monoclinic CsSbSe2 (space group P2/c)
functional: WC
calculated energy band gap: 1.3 eV

InGaP2 (space group P3m1)
functional: HSE06@PBE
calculated energy band gap: 1.2 eV
experiment: InGaP2 (phase not stated): band gap = 1.83 eV (p-type layer in tandem cell)